Simulation summary

freestanding ($\bar{1}$11)-oriented monoclinic Hf$_{0.5}$Zr$_{0.5}$O$_{2}$ (P21/c) thin film with a thickness of 6 cation layers, Hf and Zr in alternate planes, bare, doped with 1 La for Hf and 1 F for O per 44 Å² cell, dopants in the middle layers | r2SCAN on r2SCAN+rVV10 geometries (remark: not checked against measurements) | La doping energy relative to hexagonal La$_{2}$O$_{3}$ and HF as reactants and monoclinic HfO$_{2}$ and H$_{2}$O as products: 0.143 eV per La | abs. change in face-to-face E$_{vac}$ offset (doped vs. undoped): 0.37 eV